Ga4Al2O9 [P-3c1] by r2SCAN => dE_g/dP 47.3 meV/GPa, theoretical band gap volume deformation potential -11.4 eV, theoretical derivative of the smallest direct gap with respect to ln V -11.8 eV, incompressibility K 242 GPa